Computed values

According to DFT-PBEsol, monoclinic intermetallic PtCuAl$_{2}$ in P2/m (biaxially strained by +1.5% in the (001) plane) has a longest distance from Pt to its first shell of neighbours of 2.874 Å and a strain normal to the (001) plane of -1.233 %.
According to DFT-PBE, Mn2Fe3Pt4Ni3 in Amm2 (-3% uniaxial strain along [001]) has a longest distance from Pt to its first shell of neighbours of 2.752 Å and a mean transverse strain of 0.956 %.
At the DFT-PBE level, orthorhombic intermetallic PtCuSn$_{2}$ in Pnnm (biaxially strained by +3% in the (001) plane) shows a longest distance from Pt to its first shell of neighbours of 2.776 Å.
At the DFT-PBEsol level, monoclinic zirconium platinum nickel germanide (ZrPt$_{2}$NiGe$_{4}$) in Pm (-2% [010] uniaxial strain) shows a longest distance from Pt to its first shell of neighbours of 3.091 Å and a mean transverse strain of 0.734 %.